compound; space group; method; ΔH_mix relative to KGaH (R-3m) and RbGaH (R-3m) [meV per atom]
Ga4 H4 K1 Rb3; Pm; DFT (r2SCAN); 1.440